Calculated properties

monoclinic HfO₂(1̄11) fluorinated to 18.3 F atoms/nm², F atom (in a molecule with no bond to the surface; bonded to Cl; F-Cl 1.63 Å) of intact adsorbed ClF3, coverage 0.76 per nm² by r2SCAN+rVV10 (remark: the surface is metastable, as it has a lower form; partly dissociated, with a bond stretched by over 18%; a bond of the surface opens) => perpendicular height above the outermost heavy atom of the adsorbate-free substrate 2.4 Å